r2SCAN+DMFT at 600 K with no U on the anions, paramagnetic gives Sr3RuO5 in P4/mbm (double counting: following, bands: r2scan, kelvin: 600, wavelength: 633) an energy of the lowest plasmon by DMFT, for the best-conducting or the mean polarisation of 1.40 eV.